Simulation summary

compound & theory & remark & energy cost of forming the defect [eV] \\
\hline
threefold vacancy beside Sr in HfO2 at Δμ(O) = −4 eV & VASP (PBEsol, Makov-Payne) & Fermi level 2 eV below the conduction edge & 2.56 \\